{"formula": "GaSb (100) (F-43m)/NdOCl (001) (P4/nmm)", "xc": "r²SCAN+rVV10 with HSE06 band edges", "remark": "4f levels left out", "valence offset (film less substrate) [eV]": 3.72, "conduction offset (film less substrate) [eV]": -1.61}
{"formula": "Sr2B2O5 (001) (P21/c)/WS2 (0001) (P63/mmc)", "xc": "r²SCAN+rVV10 with HSE06 band edges", "valence offset (film less substrate) [eV]": -1.19, "conduction offset (film less substrate) [eV]": 3.47}
{"formula": "InGaSb2 (100) (P-4m2) [zincblende (110)]/K2O (110) (Fm-3m)", "xc": "r²SCAN+rVV10 with HSE06 band edges", "valence offset (film less substrate) [eV]": 2.38, "conduction offset (film less substrate) [eV]": -0.719}
{"formula": "Ag2GeO3 (010) (P212121)/TiO2 (101) (P42/mnm)", "xc": "r²SCAN+rVV10 with HSE06 band edges", "valence offset (film less substrate) [eV]": 0.245, "conduction offset (film less substrate) [eV]": -1.89}
{"formula": "I-42d CuPN2(110) on Pmn21 Cu2CdSiS4(010)", "xc": "r²SCAN+rVV10 with HSE06 band edges", "valence offset (film less substrate) [eV]": -0.0388, "conduction offset (film less substrate) [eV]": 0.892}
{"formula": "MgAl2Se4 (0001) (R-3m)/CuInS2 (101) (I-42d)", "xc": "r²SCAN+rVV10 with HSE06 band edges", "valence offset (film less substrate) [eV]": 0.456, "conduction offset (film less substrate) [eV]": 1.23}
{"formula": "BeS (111)A (F-43m)/Al5C3N (0001) (P63/mmc), coincidence cell 2", "xc": "r²SCAN+rVV10 with HSE06 band edges", "valence offset (film less substrate) [eV]": -0.290, "conduction offset (film less substrate) [eV]": 1.49}
{"formula": "P-3m1 Li2CeP2(0001) on R-3c Al2O3(0001)", "xc": "r²SCAN+rVV10 with HSE06 band edges", "valence offset (film less substrate) [eV]": 2.79, "conduction offset (film less substrate) [eV]": -3.97}
{"formula": "Si (100) (Fd-3m)/KLaO2 (10-14) (R-3m)", "xc": "r²SCAN+rVV10 with HSE06 band edges", "valence offset (film less substrate) [eV]": 3.86, "conduction offset (film less substrate) [eV]": -0.156}
{"formula": "Ca2ZnN2 (001) (I4/mmm)/ZnO (10-10) (P63mc)", "xc": "r²SCAN+rVV10 with HSE06 band edges", "valence offset (film less substrate) [eV]": 2.41, "conduction offset (film less substrate) [eV]": 1.49}
{"formula": "Nd2O2Te (101) (I4/mmm)/Cu2MgSiSe4 (010) (Pmn21)", "xc": "r²SCAN+rVV10 with HSE06 band edges", "remark": "4f levels left out", "valence offset (film less substrate) [eV]": 1.69, "conduction offset (film less substrate) [eV]": 1.74}
{"formula": "Fd-3m Gd2Sn2O7(110) on F-43m InP(110)", "xc": "r²SCAN+rVV10 with HSE06 band edges", "remark": "4f levels left out", "valence offset (film less substrate) [eV]": -2.10, "conduction offset (film less substrate) [eV]": 1.07}
{"formula": "Fm-3m SnF3(111) on Pn-3m Cu2O(111)", "xc": "r²SCAN+rVV10 with HSE06 band edges", "valence offset (film less substrate) [eV]": -2.35, "conduction offset (film less substrate) [eV]": -0.336}
{"formula": "CaO (100) (Fm-3m)/MgO (100) (Fm-3m)", "xc": "r²SCAN+rVV10 with HSE06 band edges", "valence offset (film less substrate) [eV]": 0.789, "conduction offset (film less substrate) [eV]": -0.592}
{"formula": "Pna21 BiInO3(010) on P-4m2 AlInAs2(100) [zincblende (110)]", "xc": "r²SCAN+rVV10 with HSE06 band edges", "valence offset (film less substrate) [eV]": -1.85, "conduction offset (film less substrate) [eV]": 0.588}
{"formula": "BeSiN2 (010) (Pna21)/CuGaSe2 (101) (I-42d)", "xc": "r²SCAN+rVV10 with HSE06 band edges", "valence offset (film less substrate) [eV]": -1.72, "conduction offset (film less substrate) [eV]": 3.42}
{"formula": "Pna21 ZnSiN2(010) on Fm-3m RbCl(100)", "xc": "r²SCAN+rVV10 with HSE06 band edges", "valence offset (film less substrate) [eV]": 1.17, "conduction offset (film less substrate) [eV]": -0.241}
{"formula": "InVO4 (010) (Cmcm)/CuScO2 (10-10) (P63/mmc)", "xc": "r²SCAN+rVV10 with HSE06 band edges", "valence offset (film less substrate) [eV]": -2.78, "conduction offset (film less substrate) [eV]": -1.78}
{"formula": "NdPO4 (011) (P21/c)/CuGaS2 (101) (I-42d)", "xc": "r²SCAN+rVV10 with HSE06 band edges", "remark": "4f levels left out", "valence offset (film less substrate) [eV]": -2.96, "conduction offset (film less substrate) [eV]": 2.37}
{"formula": "F-43m ZnS(110) on R-3m KNdS2(10-14)", "xc": "r²SCAN+rVV10 with HSE06 band edges", "remark": "4f levels left out", "valence offset (film less substrate) [eV]": -0.142, "conduction offset (film less substrate) [eV]": 0.190}